Simulation summary

1. cubic ZnS(110)/Bi2Te2Se(0001) interface: r²SCAN+rVV10 with HSE06 band edges hole barrier from ZnS into Bi2Te2Se -1.11 eV
2. crystalline Nb3HfN4 gate electrode on a-HfO2: r2SCAN (remark: a learned potential made the glass; this method failed its lab check) effective metal work function 3.516 eV
3. YMg(100) on top of BiOI(001): r²SCAN+rVV10 (remark: this method failed a lab check: work of separation) work of separation 1.44 J m⁻²
4. amorphous SiO2/largely crystalline HfO2 with an oxide layer of 75% Ge and 25% Sc: r2SCAN (remark: a learned potential made the glass) change in threshold voltage -0.176 V, increase in stack thickness 2.555 Å, formation energy E_f per cation (crystalline oxide reference) 0.319 eV
5. N impurity on a mixed (Ge,Si) site at the interface between NiSi0.5Ge0.5(010) and Si0.5Ge0.5(001), 1.62×10¹⁴ cm⁻²: HSE06 (remark: another sort of site lies lower; a lone dopant may differ; an idealized interface; the same calculation in r2SCAN failed its lab check) electron SBH 0.70 eV, SBH for holes 0.22 eV
6. CuAu(101)/ReO3(110) stack: r²SCAN+rVV10 separation between the metal and substrate slabs 1.97 Å
7. NdN(100) on top of Ba2SnO4(001): r²SCAN+rVV10 work of separation 0.56 J m⁻², shortest interfacial contact distance 2.68 Å, interface dipole Δ 1.46 eV
8. AlN/Al0.375Ga0.625N heterojunction, pseudomorphic on AlN(0001): HSE06 + spin-orbit coupling (remark: this method failed a lab check: barrier for holes) hole barrier from AlN into Al0.375Ga0.625N -0.533 eV
9. Sr(001)/AlN(10−10) stack: r²SCAN+rVV10 with HSE06 band edges n-type Schottky barrier height 2.44 eV
10. Sb replacing Si at the interface between Si(001) and SiO2, dimer interface model, 0.84×10¹⁴ cm⁻²: r2SCAN (remark: a nearly equal site gives another shift; an idealized interface; this method failed its lab check) segregation energy from bulk Si -0.14 eV
11. GaTe/ZrS3 bilayer: r²SCAN+rVV10 with HSE06 band edges (remark: this method failed a lab check: barrier for holes) hole barrier from ZrS3 into GaTe -0.910 eV
12. Cs2PtCl6(111) on top of PtS2(0001): r²SCAN+rVV10 work of separation 0.28 J m⁻², shortest interfacial contact distance 3.62 Å, interface dipole Δ -0.40 eV